Calculated properties

| Formula | System | Theory | Remark | Mixing energy relative to isostructural TiS2 and TiSe2 sheets [meV/atom] |
|---|---|---|---|---|
| ordered TiSe1.5S0.5 | 2D form | GFN1-xTB (tight binding) | doubtful: the cell and its end members may not have kept one structure | -10.52 |
| TiSeS | sheet | GFN1-xTB (tight binding) | doubtful: the cell and its end members may not have kept one structure | -27.26 |